When RaSnF6 [R-3] (temperature: 300, mass of: Ra, mass: 137.3) is calculated with Boltzmann equation in the hybrid HSE06, with Ra's mass set to 137.3, the share of the lattice thermal conductivity that is tunnelling between modes at 300 K by the Boltzmann equation in HSE06, with one element's mass changed is 21.43 %, the share of the heat-carrying phonons' scattering that is by four-phonon collisions at 300 K by the Boltzmann equation in HSE06, with one element's mass changed is 30.2 %, the free path beyond which half of the heat is carried at 300 K by the Boltzmann equation in HSE06, with one element's mass changed is 3.6 nm, the lattice thermal conductivity along a at 300 K by the Boltzmann equation in HSE06, with one element's mass changed is 1.14 W/(m K), the lattice thermal conductivity along b at 300 K by the Boltzmann equation in HSE06, with one element's mass changed is 1.14 W/(m K) and the lattice thermal conductivity along c at 300 K by the Boltzmann equation in HSE06, with one element's mass changed is 1.38 W/(m K).
We ran Boltzmann equation in the hybrid HSE06, with Sn's mass set to 178.5 on orthorhombic HfSnO4 [Cmmm] (temperature: 300, grain: 20, mass of: Sn, mass: 178.5) and found that its share of the lattice thermal conductivity that is tunnelling between modes at 300 K by the Boltzmann equation in HSE06, with one element's mass changed is 0.97 %, its share of the heat-carrying phonons' scattering that is by four-phonon collisions at 300 K by the Boltzmann equation in HSE06, with one element's mass changed is 3.4 %, its free path beyond which half of the heat is carried at 300 K by the Boltzmann equation in HSE06, with one element's mass changed is 77.0 nm, its lattice thermal conductivity along a at 300 K by the Boltzmann equation in HSE06, with one element's mass changed is 27.86 W/(m K), its lattice thermal conductivity along b at 300 K by the Boltzmann equation in HSE06, with one element's mass changed is 28.53 W/(m K) and its lattice thermal conductivity along c at 300 K by the Boltzmann equation in HSE06, with one element's mass changed is 48.15 W/(m K).